DFT results

Within ωB97M-V/SMD//B3LYP-D4, Si–O bond cleavage in SiF3-OSi(CH3)3 (silylated oxide or low-k film cluster model) by OH⁻ in aqueous solution (3 additional explicit water molecules, 1 M etchant, associative mechanism) (remark: this method missed its lab check; in ωB97M-V/SMD it lies below a neighboring minimum, so is no barrier from that side) is found to have a ΔG‡ of TS4 (Si–O bond scission) measured from the separated reactants at 25 °C of -19.4 kJ mol⁻¹. CHCHCHCHCHO_ads on nickel (111) was studied in r²SCAN+rVV10//rev-vdW-DF2 (remark: the same calculation in rev-vdW-DF2 missed its lab check), where its formation energy (gas-phase references: CH4, H2O, H2) equals 5.34 eV. Within DLPNO-CCSD(T)/CBS//B3LYP-D4 plus ωB97M-V/SMD solvation, the aqueous cleavage of the Si-Si bond of Si(SiH3)(CH3)(OH)-SiH3 (a cluster model of silicon with carbon) by water (3 additional explicit water molecules, pure water, direct pathway without an adduct, not the lowest path found) (remark: this method missed its lab check) is found to have a Gibbs free energy barrier at 25 °C (largest rise from the reactants or any preceding minimum) of 121.0 kJ mol⁻¹. an isolated pair of neutral Rh and Cs atoms (lowest electronic state found, the interaction energy over the bare nuclei's repulsion) was studied in scalar-relativistic r²SCAN (remark: not checked against measurements), where its screening function φ(0.8 Å) equals 0.0153, its screening function φ(0.9 Å) equals 0.0109, its screening function φ(1 Å) equals 0.00766, its screening function φ(1.1 Å) equals 0.00529, its screening function φ(1.2 Å) equals 0.00361 and its screening function φ(1.3 Å) equals 0.00245. Within transition-state theory on optB88-vdW//r²SCAN+rVV10, the reaction H2 → H* + H* (on the surface's metal atoms) on Ru(0001) surface covered by a quarter monolayer of oxygen on hcp sites in a (2×2) pattern (1.01 nm² supercell, gas pressure 10 Pa) (remark: r2SCAN+rVV10 missed its lab check on barriers) is found to have an Arrhenius activation energy of the reaction from the adsorbed state at 250 °C of 0.08 eV, a log10 k_fwd (k_fwd in s⁻¹, adsorbed reactant) at 250 °C of 12.1, a log10 of the backward rate constant (s⁻¹) at 250 °C of 11.5 and a base-10 logarithm of the reactive sticking coefficient, 250 °C of 0.0. One impact of a neutral 8 eV He atom on bare W(100) (incident along the normal, on a line that passes 1.46 Å from W at the top and 1.59 Å from W at the top, slab at 0 K, depths below the host's highest atom, negative above it) was studied in r²SCAN molecular dynamics (remark: one trajectory, not a mean), where its distance from the impinging particle to its closest neighbor after 24.5 fs of simulation time equals 1.49 angstrom, its distance from the impinging particle to its closest neighbor after 28 fs of simulation time equals 1.60 angstrom, its distance from the impinging particle to its closest neighbor after 37.1 fs of simulation time equals 1.82 angstrom, its distance from the impinging particle to its closest neighbor after 44.4 fs of simulation time equals 2.28 angstrom, its distance from the impinging particle to its closest neighbor after 47.9 fs of simulation time equals 2.74 angstrom and its distance from the impinging particle to its closest neighbor after 54.9 fs of simulation time equals 3.83 angstrom. The reaction Si-C + H2O → Si-OH + H-C of one molecule with one Si-C bond in hydrogen-free silicon oxycarbide glass with 9 atomic percent carbon (simulated as Si42C10O64) (at a representative 1.89 Å Si–C bond, with the attacked Si coordinated by 3 O and 1 C, and the leaving C by 4 Si at 107°, 114° and 117° to that bond) was studied in rev-vdW-DF2 on r²SCAN+rVV10 geometries (remark: the same calculation in r2SCAN+rVV10 missed its lab check on reaction energies; the glass is a bond-switching model), where its energy change on reaction, starting from the free gas and the gas-free glass (negative when favoured) equals 0.94 eV. Within ωB97X-D3(BJ), the reactant complex of the gas-phase reaction Mo(cyclo[CH2CHCHCHCHCHCH])(CO)2 + Si(OH)(NH2)3 → MoH(cyclo[CH2CHCHCHCHCHCH])(OSi(NH2)3)(CO)2 (singlet; second reactant: a molecular model of a silanol on nitride; surface modeled: silicon nitride) is found to have a H–O distance (bond broken in the reaction) of 0.97 angstrom, a H-O MBO (bond broken on reaction) of 0.89, a Mo–H separation for the bond created by the reaction of 2.76 angstrom, a Mayer bond order of the Mo–H bond formed in the reaction of 0.03, a Mo–O separation for the bond created by the reaction of 3.47 angstrom and a Mayer bond order of the Mo–O bond formed in the reaction of 0.00. The etch step (*O)3SiF + CF4(g) → (*O)2SiF2 + *OCF3 (CF4 breaking the Si-O back bond) on OH-terminated amorphous SiO2 (4.1 OH nm⁻²) (reacting Si: initial d(Si-F) = 1.56 Å, d(Si-O) = 1.61, 1.62, 1.63 Å, 1.63 Å bond broken, 1.45 nm² supercell) was studied in r²SCAN+rVV10 (remark: one patch of a glass that a learned potential made; one site of one small amorphous model; the surface is metastable, as it has a lower form), where its change in outward dipole moment per cell from the initial surface to the adsorbed products equals -0.32 e Å. the gas-phase dissociative ionization e⁻ + BMe2(O2CH) → BMe2⁺ + O2CH + 2 e⁻ was studied in r²SCAN-D4//ωB97X-D3(BJ) (remark: not checked against measurements), where its thermodynamic threshold energy at 0 K equals 11.35 eV. Within optB88-vdW//PBE0-D3(BJ), the gas-phase reaction Zr2I8 → 2 ZrI4 (remark: not checked against measurements) is found to have a dissociation enthalpy ΔH_diss at 298 K of 24.9 kJ mol⁻¹. Within r²SCAN+rVV10, cerium-doped ZrO2, antipolar orthorhombic phase (Pbca), dopant concentration 37.5% of cation sites (unstressed, disorder represented by a single Zr20Ce12O64 quasirandom cell) (remark: the antipolar phase is strongly distorted) is found to have a smallest of the three pseudocubic lattice parameters of 5.235 angstrom, an intermediate edge length of the pseudocubic cell of 5.239 angstrom and a longest pseudocubic axis of 5.326 angstrom. Within r²SCAN on HSE06 geometries, the V_O–V_Hf pair in m-HfO2 (charge -1, spin 1/2, on the O site with 3 Hf at a mean 2.08 Å, about C1 symmetry, nucleus: Hf with 7 O at 2.04 to 2.26 Å, 4.6 Å from the atom with the most spin) (remark: this charge is never the stable one; the isotropic part lacks core polarization) is found to have an isotropic hyperfine coupling constant of ¹⁷⁷Hf of 2.65 MHz and a ¹⁷⁷Hf dipolar HFC A_dip (A∥ = A_iso + 2A_dip) of 0.82 MHz. Within RPBE//rev-vdW-DF2, the reaction MoCp(CO)2(NO)* + H* → Mo(CO)2(NO)* + CpH* on Mo(110) precovered with 4.6 H per nm² (1.75 nm² surface supercell) (remark: the barrier may be too high, as the path starts above the reactants' lowest state; the path may rise further; only an estimate, as no saddle converged; further bonds break past the saddle) is found to have an E_TS − E_IS, with the reactants adsorbed separately as the initial state of 3.37 eV. An H atom (no metal; nearest O at 2.75 and 2.83 Å; H at 0.746 Å) at an O vacancy holding two H (charge +1; as H2; the missing O was bonded to 3 Ga; nearest metals Ga at 1.7 Å, Ga at 2.6 Å, Ga at 2.8 Å, Ga at 2.9 Å and Ga at 3.4 Å) in amorphous GaZnO_x (Ga/Zn = 5/1) was studied in HSE06 on r²SCAN geometries (remark: a learned potential made the glass; this form is never the stable one in HSE06), where its atomic s spin population ρ_s in the PAW sphere equals 0.001 electrons. the gas-phase dissociation C4F10⁻ (much stretched) → CF3CFCF2CF3 + F⁻ (parent molecule: decafluorobutane) was studied in ωB97M-V//ωB97X-D3(BJ) (remark: not checked against measurements), where its ΔE of dissociation at 0 K equals 1.61 eV. Within HISS, a near-interface O vacancy in Al2O3/4H-SiC(0001) (0.8 Å into the amorphous Al2O3 from interface 1, the Si face, (0001), of 4H-SiC against Al2O3, total charge +1, reaction: H in the O vacancy → the vacancy + H on a nearby anion) (remark: one path at one site in one model; not checked against measurements) is found to have an activation energy of the forward reaction of 2.88 eV. Within ωB97M-V/SMD//B3LYP-D4 with 12 explicit outer waters, the reaction of [Co(H2O)6]²⁺ with C2H2N3⁻ in water to give [Co(C2H2N3)(H2O)5]⁺ and H2O (ligand, in any protonation state: 1,2,4-triazole) (remark: this method missed its lab check; the method's mean absolute error on like measurements is 1.8 log units) is found to have a lg K for complex formation at 25 °C of 6.0 and a standard Gibbs energy of reaction (Δ_rG°) at 25 °C of -34.2 kJ mol⁻¹. Hf on C's site in C (Fd-3m) was studied in DD-RSH-CAM, where its 300 K emission peak width (FWHM) for capture of a CBM electron by the +1 charge state equals 0.46 eV. Within ωB97M-V/SMD//B3LYP-D4, aqueous-phase OH⁻ attack cleaving the Si–O linkage of a Si(OH)3-OB(OH)2 cluster representing borosilicate glass (3 additional explicit water molecules, 1 M etchant, associative mechanism) (remark: this method missed its lab check) is found to have a complexation free energy at 25 °C (reactant complex minus separated reactants) of -26.6 kJ mol⁻¹, a first transition-state free energy with respect to infinitely separated reactants (silicon–oxygen bond formation and hydrogen transfer, 25 °C) of 29.9 kJ mol⁻¹, a Gibbs free energy of the intermediate (adduct) relative to the separated reactants at 25 °C of -1.7 kJ mol⁻¹, a G(TS2) − G(separated reactants) for the Si–O bond-breaking step at 25 °C of 14.9 kJ mol⁻¹ and a G(product complex) − G(separated reactants) at 25 °C of -28.0 kJ mol⁻¹. Si(110) with a full top-site H termination (one H per top Si atom) after adsorbing 4.8 HCl per nm² (surface unit cell of 1.25 nm²) was studied in RPBE//r²SCAN+rVV10 (remark: a rebuilt layer, which a real surface needn't reach; r2SCAN+rVV10 missed its lab check on level shifts), where its shift of the vacuum level from the unmodified surface, relative to the potential deep in the slab equals 0.78 eV. Within HISS, an O vacancy with added H near the interface of amorphous Al2O3 on amorphous In3GaZn2O8 (0.4 Å into the amorphous In3GaZn2O8 from interface 1) (remark: one site in one model; one charge is only metastable; the glass itself may hold the carrier; the passivant doesn't stay bonded at the defect; its depth differs with its charge; the same calculation in HSE06 missed its lab check) is found to have a trap energy E_T − E_V for the +3/+1 transition, with respect to the a-In3GaZn2O8 valence band of 3.33 eV. Within rev-vdW-DF2 with spin-orbit coupling, 1L-SnS2 on polar 1L-Ga2S3 (α-In2Se3 type) (1×1 on 1×1 supercell, polar layer strained to match, polarization pointing away from SnS2, which sits on the sixfold-coordinated side) (remark: not checked against measurements) is found to have an E_v(SnS2) − E_v(polar layer) of 0.149 eV, a valence band maximum of SnS2 relative to the vacuum level below the polar layer of -5.566 eV, a ΔE_C (SnS2 − polar layer) of 0.107 eV and an E_CBM(SnS2) − E_vac(below the polar layer) of -4.063 eV. Within rev-vdW-DF2, the band of the antisymmetric N-H stretch of weakly hydrogen-bonded NH2 bonded to Si (2 modes per cell) at the reacting site after the step N-H* + Hf(MeCp)2Me(OMe) → N-Hf(MeCp)2(OMe)* + CH4 on β-Si3N4(0001) with 6.0 NH2 and 6.0 NH per nm² (1.5 nm² cell) (remark: not checked against measurements; the product may have lower forms) is found to have an I_IR per cell (E ⊥ surface) of 28 km/mol. substitutional cerium at the Hf site in the 180° polarization domain wall lying on (010) in Pca2_1 Hf0.5Zr0.5O2 (Pbca-type DW (tetragonal-mode reversal, no polar-layer shift), alternating (001) cation planes, charge state 0, defect site (0, 0, 0) of the nonpolar parent, 53 Å² of DW per defect, DW migration with O crossing the cation plane) was studied in r²SCAN on r²SCAN+rVV10 geometries (remark: not checked against measurements), where its migration barrier for the domain-wall step through the defect, easier direction equals 0.845 eV, its ΔE‡ of the domain-wall step through the defect, harder direction equals 0.897 eV, its overall barrier to wall passage through the defect, lower-barrier direction equals 0.879 eV, its ΔE_barrier for the DW to pass the defect, overall, harder direction equals 0.897 eV and its E_b of the pristine domain wall (same wall area) equals 0.774 eV. Within ωB97M-V, the gas-phase reaction NiCl2 + H2 → NiHCl + HCl (remark: not checked against measurements; the saddle lies below the separated products; oxidative addition wasn't searched) is found to have a one-step activation enthalpy at 298 K relative to the separated reactants of 112.0 kJ mol⁻¹, a single-step Gibbs energy of the transition state relative to separated reactants at 298 K and 1 bar of 138 kJ mol⁻¹, a single-step Gibbs energy of the transition state relative to separated reactants at 500 K and 1 bar of 156 kJ mol⁻¹, a single-step Gibbs energy of the transition state relative to separated reactants at 700 K and 1 bar of 175 kJ mol⁻¹ and an activation entropy ΔS‡ at 298 K and 1 bar, elementary step, referenced to the isolated reactants of -86 J/(mol K). Within r2SCAN, a free-standing (110) nanofilm (thickness 0.38 nm) of NiSi2 (No. 225) (thickness of 2 atomic planes) is found to have a DOS at E_F of 0.297 states/(eV atom). the aqueous cleavage of the Si-H bond of Si(OH)-H on an edge of a ten-atom cage cut from silicon and capped with H, as on a (100) face (a cluster model of silicon) by OH⁻ (3 additional explicit water molecules, 1 M etchant, associative mechanism) was studied in r²SCAN-D4/SMD//B3LYP-D4 (remark: this method missed its lab check; the change with temperature is unreliable), where its decadic logarithm of the Eyring–Polanyi rate per bond in s⁻¹ at 80 °C with etchant at 1 mol dm⁻³ equals 2.3. Within ωB97M-V//ωB97X-D3(BJ), formation of the GeF(OH)⁻ product ion from gas-phase GeF(OH)2⁻ by OH loss (remark: not checked against measurements) is found to have a ΔE of dissociation at 0 K of 4.47 eV. the electron-impact fragmentation of AsO2Cl gas into the cation AsOCl⁺ and the atomic anion O⁻ was studied in r²SCAN-D4//ωB97X-D3(BJ) (remark: not checked against measurements), where its thermodynamic threshold energy at 0 K equals 12.07 eV. Within transition-state theory with Eckart tunneling on r²SCAN-D4//ωB97X-D3(BJ), the gas-phase reaction CoCp(CO)2 + Si(OH)4 → Co(OSi(OH)3)(CO)2 + CpH (second reactant: a molecular model of a silanol, in a model with no Si-H; surface modeled: silica) (remark: not checked against measurements; needs a change of spin, so may be far slower) is found to have a log10(k_∞/cm³ molecule⁻¹ s⁻¹) at 100 °C on the triplet surface of -30.3, a log10(k_∞/cm³ molecule⁻¹ s⁻¹) at 200 °C on the triplet surface of -26.9, a log10(k_∞/cm³ molecule⁻¹ s⁻¹) at 300 °C on the triplet surface of -24.6 and a log10(k_∞/cm³ molecule⁻¹ s⁻¹) at 400 °C on the triplet surface of -23.0. Within HSE06 on r²SCAN geometries, an In atom (bonded to 5 O; 2.47 Å from the defect) at interstitial H (charge +1; as a hydroxyl; nearest metals Zn at 2.4 Å, In at 2.5 Å, In at 2.6 Å, In at 2.7 Å and In at 2.7 Å) in amorphous In-Ga-Zn-O (In:Ga:Zn = 4:1:1) (remark: such values missed their lab check, which had only other elements; a learned potential made the glass) is found to have a C_Q (e²qQ/h) of ¹¹⁵In of 245 MHz.